| formula | functional | remark | κ_AF(300 K) [W/m-K] | thermal diffusivity α at 300 K [mm²/s] |
|---|---|---|---|---|
| amorphous Hf48Nb22La20Ti10 oxide | r²SCAN+rVV10 | a learned potential made the glass; this method failed its lab check; its conductivities tend to be low | 0.801 | 0.332 |
| melt-quenched amorphous Se-As-Te-Ge (20 at.% As, 20 at.% Te and 15 at.% Ge, balance Se) | r²SCAN+rVV10 | a learned potential made the glass; this method failed its lab check; its conductivities tend to be low | 0.130 | 0.103 |
| melt-quenched amorphous Zn-Mg-Zr-O (cation ratio Zn:Mg:Zr = 74:15:11) | r²SCAN+rVV10 | a learned potential made the glass; this method failed its lab check; its conductivities tend to be low | 0.825 | 0.306 |
| melt-quenched amorphous Te-Sb-Ga-Se (27 at.% Sb, 17 at.% Ga and 6 at.% Se, balance Te) | r²SCAN+rVV10 | a learned potential made the glass; this method failed its lab check; its conductivities tend to be low | 0.149 | 0.124 |
| melt-quenched amorphous Si19.9Zr8.5Al7.1O58N6.4 | r²SCAN+rVV10 | a learned potential made the glass; this method failed its lab check; its conductivities tend to be low | 0.855 | 0.427 |
| melt-quenched amorphous Te-S-Sb-Ge (20 at.% S, 15 at.% Sb and 9 at.% Ge, balance Te) | r²SCAN+rVV10 | a learned potential made the glass; this method failed its lab check; its conductivities tend to be low | 0.133 | 0.111 |
| amorphous B42Zn40Si18 oxide | r²SCAN+rVV10 | a learned potential made the glass; this method failed its lab check; its conductivities tend to be low | 0.644 | 0.291 |
| melt-quenched amorphous Ge-Se-Te (31 at.% Se and 22 at.% Te, balance Ge) | r²SCAN+rVV10 | a learned potential made the glass; this method failed its lab check; its conductivities tend to be low | 0.180 | 0.128 |
| amorphous Hf65Si22Y13 oxide | r²SCAN+rVV10 | a learned potential made the glass; this method failed its lab check; its conductivities tend to be low | 0.728 | 0.308 |
| amorphous La53Al29Sr18 oxide | r²SCAN+rVV10 | a learned potential made the glass; this method failed its lab check; its conductivities tend to be low | 0.704 | 0.338 |
| amorphous B45N45H10 at 3.070 g/cm³ | r²SCAN+rVV10 | a learned potential made the glass; the glass is under strong stress; this method failed its lab check; its conductivities tend to be low | 2.17 | 0.903 |
| melt-quenched amorphous SiTe2Se | r²SCAN+rVV10 | a learned potential made the glass; this method failed its lab check; its conductivities tend to be low | 0.118 | 0.106 |
| melt-quenched amorphous Hf-Pb-O (cation ratio Hf:Pb = 93:7) | r²SCAN+rVV10 | a learned potential made the glass; this method failed its lab check; its conductivities tend to be low | 0.809 | 0.323 |
| melt-quenched amorphous SiN0.136 (2.424 g/cm3) | r²SCAN+rVV10 | a learned potential made the glass; this method failed its lab check; its conductivities tend to be low | 0.796 | 0.454 |
| melt-quenched amorphous Te-Se-Ge (34 at.% Se and 26 at.% Ge, balance Te) | r²SCAN+rVV10 | a learned potential made the glass; this method failed its lab check; its conductivities tend to be low | 0.124 | 0.104 |
| melt-quenched amorphous Se-Ge-S (28 at.% Ge and 19 at.% S, balance Se) | r²SCAN+rVV10 | a learned potential made the glass; this method failed its lab check; its conductivities tend to be low | 0.143 | 0.113 |
| melt-quenched amorphous Sn-W-In-O (cation ratio Sn:W:In = 73:19:8) | r²SCAN+rVV10 | a learned potential made the glass; this method failed its lab check; its conductivities tend to be low | 0.640 | 0.283 |
| melt-quenched amorphous Hf-Ti-Al-Zr-O (cation ratio Hf:Ti:Al:Zr = 42:31:15:12) | r²SCAN+rVV10 | a learned potential made the glass; this method failed its lab check; its conductivities tend to be low | 0.930 | 0.364 |
| amorphous In67Sn18Zn9Al6 oxide | r²SCAN+rVV10 | a learned potential made the glass; this method failed its lab check; its conductivities tend to be low | 0.808 | 0.319 |
| amorphous Si83Ca17 oxide | r²SCAN+rVV10 | a learned potential made the glass; this method failed its lab check; its conductivities tend to be low | 0.873 | 0.495 |
| melt-quenched amorphous La-Hf-Al-O (cation ratio La:Hf:Al = 40:33:27) | r²SCAN+rVV10 | a learned potential made the glass; this method failed its lab check; its conductivities tend to be low | 0.757 | 0.332 |
| melt-quenched amorphous Hf23Al16.6O39.2N21.1 | r²SCAN+rVV10 | a learned potential made the glass; this method failed its lab check; its conductivities tend to be low | 0.807 | 0.330 |
| melt-quenched amorphous Ta-Te-O (cation ratio Ta:Te = 42:58) | r²SCAN+rVV10 | a learned potential made the glass; this method failed its lab check; its conductivities tend to be low | 0.547 | 0.265 |
| amorphous Ga45Sn35Zn20 oxide | r²SCAN+rVV10 | a learned potential made the glass; this method failed its lab check; its conductivities tend to be low | 0.889 | 0.338 |